When O₂Si in P3₁21, trigonal (alpha-quartz, compressed in the [21̄1̄0] direction with the remaining stresses relaxed to zero) is calculated with r²SCAN (remark: on a k-mesh that may miss the band edges), the computed band gap (at 20% compressive strain) is 6.60 eV. When the gas-phase dissociative electron attachment e⁻ + Rh(acac)(cod) → Rh(cod)⁻ + acac (acac: acetylacetonato, cod: 1,5-cyclooctadiene) is calculated with B2GP-PLYP-D3(BJ)//ωB97X-D3(BJ) (remark: not checked against measurements; a ground state's spin is unsure), the thermochemical threshold energy at 0 K is 4.21 eV. When the tetragonal P42/nmc phase of Hf₀.₅Zr₀.₅O₂ with Y (12.5% of cation sites) and Ti (6.25% of cation sites), charge-balanced by vacancies on 3.12% of the O sublattice (fully relaxed Hf₁₃Zr₁₃Y₄Ti₂O₆₂ supercell, one special quasi-random structure) is calculated with HSE (remark: not checked against measurements; the tetragonal cell is distorted, and is tetragonal only on average), the computed band gap (counting any defect levels) is 5.2 eV. We ran HSE06 ΔSCF on r2SCAN+rVV10 geometries on a C atom (bonded to H, 2 C and Fe; one of 10 alike) of gaseous bis(cyclopentadienyl)iron (FeCp2) (isolated-molecule calculation) and found that its core-level C 1s binding energy (from the vacuum level, calibrated to one measured line) is 290.12 eV and its core-level C 1s binding-energy shift (relative to C bonded to 4 H in gaseous CH4) is -0.72 eV. When the first-order saddle point on the gas-phase potential energy surface for Si(OCH₃)₃(CH₂CH₂CH₃) + Si(OH)(CH₃)(OSiH₃)₂ → Si(CH₃)(OSiH₃)₂(OSi(OCH₃)₂(CH₂CH₂CH₃)) + CH₃OH (singlet path; second reactant: a molecular model of a silanol beside a methyl; surface modeled: a low-k organosilicate) is calculated with ωB97X-D3(BJ), the magnitude of the imaginary frequency is 859 cm-1 and the total Hirshfeld charge on the first reactant's atoms is 0.11 e. We ran transition-state theory on optB88-vdW//r2SCAN+rVV10 (no better than guessing on published processes) on the initial uptake of (2,4-dimethylpentadienyl)(ethylcyclopentadienyl)ruthenium after the inhibitor butanal (100 Pa; a full layer wherever it stays) on bare Ru(0001) versus amorphous SiO2 with 4.1 OH per nm² (precursor at 10 Pa) (remark: r2SCAN+rVV10 missed its lab check on sticking probabilities; first steps on ideal surfaces, not a film's selectivity; one patch of a glass that a learned potential made; the slab has a lower form; this approach missed its lab check on selectivity; uptake on Ru(0001) may be too high; uptake on SiO2 is rough) and found that its log10 of the uptake rate on Ru(0001) over that on SiO2 (250 °C) is -4.8 and its log10 of the uptake rate on Ru(0001) over that on SiO2 (350 °C) is -5.0. When a free-standing (110) film of 10 cation layers cut from rock salt (Fm-3m) MgO (2×2 cell, with 2 HCl taken up on each face per 50 Å² cell) is calculated with r2SCAN+rVV10 (remark: the same calculation in HSE06 missed its lab check; sensitive to the arrangement of H; the k-mesh can miss a band edge), the ionisation energy (from the bulk band edge, mean of both faces) is 7.98 eV. When a Br atom (bonded to Hf; one of 4 alike) of gaseous hafnium tetrabromide (HfBr4) (isolated molecule) is calculated with RPBE ΔSCF on r2SCAN+rVV10 geometries (remark: its lab check passed, but lacked some of these elements), the core-level Br 3d5/2 binding energy (from the vacuum level, calibrated to one measured line) is 76.09 eV and the core-level Br 3d5/2 binding-energy shift (relative to Br bonded to H in gaseous HBr) is -1.27 eV. We ran PBE0-D3(BJ)//ωB97X-D3(BJ) on the gas-phase DEA channel Os(OH)₂ + e⁻ → Os(OH) + OH⁻ (remark: not checked against measurements; a ground state's spin is unsure) and found that its thermochemical threshold energy at 0 K is 2.69 eV. When a Ga atom (bonded to 6 O; 3.98 Å from the defect) at interstitial H (charge +1; as a hydroxyl; nearest metals Ga at 2.4 Å, Ga at 2.5 Å, Ga at 2.7 Å, Ga at 3.1 Å and Ga at 3.3 Å) in amorphous Ga2O3 is calculated with LAK on r2SCAN geometries (remark: such values missed their lab check; a learned potential made the glass; includes a lasting rearrangement of the glass), the quadrupole coupling C_Q of ⁷¹Ga is -11.1 MHz. We ran ωB97M-V//ωB97X-D3(BJ) on gaseous CuCl(OH2) (name: aquachlorocopper) and found that its Cl 3p share of the orbital emptied by vertical ionization is 56 %, its Cu 3d share of the orbital emptied by vertical ionization is 42 % and its root-mean-square radius of the orbital emptied by vertical ionization is 1.5 Å. We ran PBE0-D3(BJ) on gaseous HfCl3(NMe2) and found that its dipole moment is 3.27 D, its HOMO energy is -7.31 eV, its computed HOMO-LUMO gap is 5.87 eV, its zero-point energy is 223.6 kJ/mol, its standard entropy at 298 K is 450 J/(mol K) and its harmonic wavenumber of the strongest infrared band is 381 cm-1. We ran ωB97M-V//ωB97X-D3(BJ) on gaseous BaBr (name: barium monobromide) and found that its Ba 6s share of the extra electron's orbital in the relaxed anion is 88 %, its share of the extra electron's orbital in the relaxed anion that lies outside the free atoms' occupied shells is 10 % and its root-mean-square radius of the extra electron's orbital in the relaxed anion is 3.3 Å. We ran HSE on an interstitial Ag atom (Agᵢ) in monoclinic HfO₂ in P2₁/c, monoclinic (total spin moment of 0 μB in the +1 charge state and 1 μB in the 0 charge state) (remark: one charge is never the lowest (negative U); the host also self-traps holes; such values missed their lab check) and found that its emission width at 0 K (hole capture at charge 0) is 0.52 eV. We ran DD-PBE0 on O-site vacancy in 1:1 In:Ga amorphous oxide (cation atomic ratio) (180-atom model no. 4) (remark: a learned potential made the glass; not checked against measurements; corrected for the glass's own relaxation) and found that its long-range migration barrier from the deepest site (charge +2) is 1.76 eV. We ran r2SCAN+rVV10 on a slab model of the tetragonal Hf₀.₅Zr₀.₅O₂ (112) surface (P42/nmc, free-standing, 8 cation layers) (indexed on a 3.6 × 3.6 × 5.2 Å cell, Hf and Zr in alternate planes, with 1 × (3 O replaced by 2 N) on each face per 37 Å² cell) (remark: not checked against measurements; it may have no barrier to the lower form; only metastable) and found that its change from the bulk in the spacing between cation layers 7 and 8 (counted from the face with the higher vacuum level) is -21.4 %. We ran transition-state theory on optB88-vdW//r2SCAN+rVV10 on the reaction [C2H3O2]* + AlMe2(OiPr) → Me* + [C2H3O2]AlMe(OiPr)* (AlMe2(OiPr) = isopropoxodimethylaluminium) at a full inhibitor layer of acetic acid (bound by AcOH → C2H3O2* + ½ H2; 7.6 per nm²) on clean (0001) surface of ruthenium (supercell area 1.57 nm², p_gas = 10 Pa) (remark: not checked against measurements; with estimated vibrations) and found that its Arrhenius activation energy of the reaction from the adsorbed state (250 °C) is 1.89 eV, its log10 of the rate constant of the reaction from the adsorbed state in s⁻¹ (250 °C) is -5.1, its log10 of the reverse rate constant in s⁻¹ (250 °C) is -1.7 and its log10 of the forward rate per site in s⁻¹, ignoring the reverse reaction (250 °C) is -10.4. We ran rev-vdW-DF2 on an adlayer of NH2 on Al/Rh-terminated RhAl(110) (1.01 nm² cell) (remark: not checked against measurements; the surface itself rearranges; at best metastable in rev-vdW-DF2; a forced packing, past saturation) and found that its mean formation energy per adsorbate (15.8 per nm², against NH3(g) and H2(g)) is 0.41 eV. When Al(C2H5)Cl2 adsorbed on Al/Ni-terminated NiAl(110) is calculated with detailed balance with unit sticking on optB88-vdW//rev-vdW-DF2 (remark: the same calculation in rev-vdW-DF2 missed its lab check on binding energies), the log10 of the desorption rate constant in s⁻¹ (200 °C) is 0.0, the log10 of the desorption rate constant in s⁻¹ (300 °C) is 3.0 and the log10 of the desorption rate constant in s⁻¹ (400 °C) is 5.0. When the reaction SiHOH* → SiOH* + H* on Mo(110) is calculated with rev-vdW-DF2 (remark: this method missed its lab check), the activation barrier from the adsorbed reactant is 0.03 eV. We ran r²SCAN on the 30-degree Shockley partial in BN in F4̄3m, cubic (Burgers vector b = 1/6⟨112⟩, ξ = ⟨110⟩, glide on (111), lowest-energy core configuration among those tried, dipole supercell, d_core–core = 12 Å) (remark: not checked against measurements) and found that its prelogarithmic elastic factor is 0.439 eV/Å and its excess volume per unit length (mean of the B and N cores) is 1.1 Å³/Å. When the Br⁻ + SnCl₃ dissociation channel of isolated SnCl₃Br⁻ is calculated with ωB97M-V//ωB97X-D3(BJ) (remark: not checked against measurements), the dissociation energy at 0 K is 2.23 eV. When an O atom (bonded to 1 In and 2 Ga; 2.95 Å from the defect) at interstitial H (charge -1; as H on metal; nearest metals Ga at 1.6 Å, Zn at 2.1 Å, Ga at 3.2 Å, Zn at 3.4 Å and In at 3.7 Å) in amorphous InGaZnO4 of low density (4.75 g/cm³) is calculated with r²SCAN (remark: such values missed their lab check; a learned potential made the glass; usually not the lowest form at this charge), the quadrupole coupling C_Q of ¹⁷O is 4.86 MHz and the field-gradient asymmetry η is 0.43. We ran transition-state theory with Eckart tunneling on PW6B95-D3(BJ)//ωB97X-D3(BJ) on the abstraction reaction BCl₃ + CH₃ → BCl₂ + CH₃Cl in the gas phase and found that its log10 of the rate constant in cm³ molecule⁻¹ s⁻¹ (100 °C, high-pressure limit) is -31.4, its log10 of the rate constant in cm³ molecule⁻¹ s⁻¹ (200 °C, high-pressure limit) is -27.4, its log10 of the rate constant in cm³ molecule⁻¹ s⁻¹ (300 °C, high-pressure limit) is -24.8 and its log10 of the rate constant in cm³ molecule⁻¹ s⁻¹ (400 °C, high-pressure limit) is -23.0.